DFT results

CdSn2O3 [C2/m] (+2.4% uniaxial strain along [010]) was studied in PET-OMAD-S (machine-learned potential), where its volume equals 17.8 A^3/atom. Within PET-OMat-S (machine-learned potential), W3MoGeSi7 [Pm, no. 6] is found to have a volume of 13.9 A^3/atom. Within r2SCAN, Au2Ag7Sn3 [Amm2, no. 38] is found to have a calculated energy band gap of 0.00 eV. Within PBEsol, benitoite-type BaTiSi3O9 (-1% biaxial strain parallel to (10-10)) is found to have a calculated energy band gap of 3.31 eV.